Computed values

With rVV10, we obtain for F₄H₂Hg (space group C2/m, no. 12) an isotropic shear modulus μ (Hill approximation) of 10.36 GPa, a Young's modulus (Voigt–Reuss–Hill average) of 27.18 GPa and a Poisson's ratio (Voigt–Reuss–Hill average) of 0.311.